Calculated properties

crystal & space group & system & expt. & functional & remark & result \\
\hline
Pd₂Ni₂GeSi & P4mm & iron replacing nickel, site fraction 1/8 & - & DFT-HSE06 & - & substitution energy 2.38 eV \\
chalcopyrite CuBSe2 & I-42d & Fe substituting for Cu, 1 in 8 & - & PBEsol+SOC & - & net spin moment of the cell 2.999 μB; largest spin moment on one atom 2.572 μB; largest orbital moment on one atom, in size 0.097 μB \\
Al₃B₅P₅As₃ & P3m1 & titanium replacing aluminum (site 2 of 3), site fraction 1/9 & - & r²SCAN+D3(BJ) & doubtful: the moment doesn't fit the electron count, so bands are partly filled on this k-mesh & net spin moment of the cell 1.327 μB; largest spin moment on one atom 0.589 μB \\
Ca₃N₂ & P3̄m1 & (112̄0) facet, thickness t = 5.8 Å & - & DFT-HSE06 & - & surface energy 1.27 J/m² \\
TiCo₂Al₃ & P4/mmm & neutral titanium-on-cobalt antisite, 24-atom cell, μi = μi(pure element) & - & DFT-HSE06 & doubtful: it includes the strain energy of another functional's geometry & formation energy 1.99 eV \\
Sn₂AsTe & R3m & germanium replacing arsenic, site fraction 1/7 & - & DFT-PBEsol & - & substitution energy 0.38 eV \\
Ag₄Al₃ & R3 & neutral missing silver atom (site 2 of 2), 28-atom host supercell & - & vdW-DF2 & - & density of states within about 0.4 eV of the Fermi level 0.323 states/eV per atom \\
D03 Fe3Ga & Fm-3m & Pb substituting for Ga, 1 in 8 & - & r²SCAN+rVV10 & - & substitution energy 2.25 eV \\
Heusler TiPd2Al & Fm-3m & - & - & SOGGA & - & density of states within about 0.2 eV of the Fermi level 0.845 states/eV per atom; mean Fermi velocity 3.011 10⁵ m/s \\
GeSi₂O₆ & C2/c & (001) facet, thickness t = 9.0 Å & - & DFT-r2SCAN & - & mean distance to the nearest neighbour 1.611 Å; distance between the film's outermost nuclei 10.54 Å; shortest distance between two atoms 1.503 Å \\
Ga₄Si₂TeSe & I4̄ & - & - & DFT-r2SCAN & - & formation energy -0.24 eV per atom \\
Pt₂AuAg₈ & C2/m & (001) facet, thickness t = 18.3 Å & - & HSEsol & doubtful: it includes the strain energy of another functional's geometry & surface energy 1.52 J/m² \\
orthorhombic BiCrO₃ & - & antimony replacing bismuth, site fraction 1/8 & undoped BiCrO3 (C2/c): band gap = 2.7 eV (approximate value) & DFT-PBEsol & not the ground state & calculated widest gap near the Fermi level 0.684 eV; calculated gap between filled and empty levels 0.684 eV \\
AgAl₅ & P3m1 & - & - & DFT (LDA) & - & density of states within about 0.4 eV of the Fermi level 0.372 states/eV per atom \\
Mo₂SnS₆ & P3m1 & vanadium replacing molybdenum (site 1 of 2), site fraction 1/8 & - & rVV10 & - & calculated gap between filled and empty levels 0.000 eV \\
Mg₂Cd₃S₅ & Imm2 & (100) facet, thickness t = 8.1 Å & - & DFT-HSE06 & - & mean distance to the nearest neighbour 2.431 Å; distance between the film's outermost nuclei 6.582 Å; shortest distance between two atoms 2.366 Å \\
Al₈P₅As₃ & Pm & - & - & DFT-HSE06 & - & volume 21.4 Å³ per atom \\
hexagonal InGaO3 & P63/mmc & Re substituting for In, 1 in 8 & - & DFT-r2SCAN & doubtful: the moment doesn't fit the electron count, so bands are partly filled on this k-mesh & net spin moment of the cell 2.938 μB; largest spin moment on one atom 1.745 μB \\
Cs₂VCl₄Br₂ & I4/mmm & (100) facet, thickness t = 11.0 Å & - & DFT (LDA) & - & density of states within about 0.2 eV of the Fermi level 0.865 states/eV per atom; spin polarisation near the Fermi level 100 %; largest spin moment on one atom 1.058 μB \\
InSbS₄ & P2/m & 2D slab, layer count 3 & - & r²SCAN+rVV10 & - & mean distance to the nearest neighbour 2.535 Å; height between the outermost atoms 14.85 Å; mean spacing of the layers 5.932 Å \\
CaIrSn₃ & I4mm & (100) facet, thickness t = 7.1 Å & - & DFT (LDA) & doubtful: the cells may differ in a second way, such as a distortion that only some of them made, so their differences needn't come from the stated change & density of states within about 0.2 eV of the Fermi level 0.527 states/eV per atom \\
CrRh₂Te₄ & C2/m & - & - & DFT (LDA) & - & net magnetic moment 0.39 μB per atom \\
Zn₃Al₂Zr₃N₈ & Cm & neutral missing zirconium atom (site 2 of 2), 32-atom host supercell & - & r²SCAN+rVV10 & - & calculated widest gap near the Fermi level 1.120 eV; calculated gap between filled and empty levels 0.000 eV \\
Y₂Cu₆Al & P3̄m1 & - & - & DFT-r2SCAN & - & lattice constant a 5.384 Å; lattice constant c 5.703 Å; density 6.798 g/cm³; mean distance to the nearest neighbour 2.566 Å; shortest distance between two atoms 2.459 Å \\